Simulation summary

[r2SCAN+U] BaFeP2O8 (C2/m): net magnetization = 0.29 T, spin polarisation at the Fermi level = 92 %
[r²SCAN] Sr5Cu2Zn (I4/mcm): C11 = 36.7 GPa, C12 = 16.6 GPa, C13 = 16.5 GPa, C33 = 34.6 GPa, C44 = 12.3 GPa, C66 = 13.6 GPa
[r²SCAN] SnPd4La2Ge3 (P-4m2): imaginary part of the dielectric constant due to interband transitions at 3 eV = 7.9, imaginary part of the dielectric constant due to interband transitions at 5 eV = 8.3
[r²SCAN] CuPtIrZr (Pmmm): Zr-4d N(E_F) per eV per Zr atom = 0.26, Ir-5d N(E_F) per eV per Ir atom = 0.13, Pt-5d N(E_F) per eV per Pt atom = 0.084, Cu-3d N(E_F) per eV per Cu atom = 0.10
[r2SCAN+rVV10 shifted to the HSE06 gap] C22H16N2O12 (P-1): static index of refraction (electronic only) = 1.77, ε_inf = 3.12, RI at 589 nm = 1.81, long-wavelength birefringence = 0.414, Δn at 589 nm = 0.457, V-number = 25
[r2SCAN+rVV10 shifted to the HSE06 gap] TaRb3Po2S2 (Fmm2): static index of refraction (electronic only) = 2.19, ε_inf = 4.82, RI at 589 nm = 2.48, long-wavelength birefringence = 0.190, Δn at 589 nm = 0.512, direct absorption onset at α = 1 μm⁻¹ = 2.22 eV
[HSE06] NbCuO3F (P-1): calculated smallest direct band-gap energy E_g,dir = 4.20 eV
[r²SCAN] LaMgAg4Al2 (R-3m): CIELAB lightness L* = 79, redness (a*) = -1, CIELAB b* = 8, metric chroma C*_ab = 8
[r2SCAN shifted to the HSE06 gap] Ba11Os4O24 (I41/a): static index of refraction (electronic only) = 2.40, ε_inf = 5.74, RI at 589 nm = 2.34, long-wavelength birefringence = 0.051, Δn at 589 nm = 0.206, direct absorption onset at α = 1 μm⁻¹ = 1.35 eV
[r2SCAN+rVV10] BiAg2GeTe4 (I-42m): Re ε_r at 633 nm wavelength = 7.6, imaginary part of the relative permittivity at 633 nm = 8.8
[r2SCAN+rVV10] Ba6Rh2AsI3 (C2/m): calculated lowest direct energy gap with spin–orbit effects = 1.18 eV
[r²SCAN] AgYGe (P-62m): occupation n_4p per Ge atom = 3.4, barycentre of the filled part of the Ge 4p band referenced to the Fermi energy = -2.60 eV